compound, symmetry, functional, result
LiAlF4, "P21/c, no. 14", r²SCAN+rVV10, formation energy -3.7 eV per atom
Pb4MgSeS4, "C2/m, no. 12", HSE06, theoretical band gap 1.0 eV
TlYNi2O7, Imma, r²SCAN+U, shear modulus 103 GPa; Young's modulus 266 GPa
LiPt2Al4, "R-3m, no. 166", PBEsol, net magnetic moment 0.0 μB per atom